amorphous InGaZnO4 with a low mass density of 5.24 g cm⁻³, In atom (bonded to 6 O; 3.11 Å from the defect) at interstitial H (charge -1; as H on metal; nearest metals Zn at 1.6 Å, Zn at 1.7 Å, Ga at 3.0 Å, In at 3.1 Å and Zn at 3.1 Å) | DFT (r2SCAN) (remark: such values missed their lab check, which had only other elements; a learned potential made the glass; usually not the lowest form at this charge; includes a lasting rearrangement of the glass; the sign means little, as η is near 1) | ¹¹⁵In C_Q 212 MHz | electric field gradient asymmetry parameter 0.92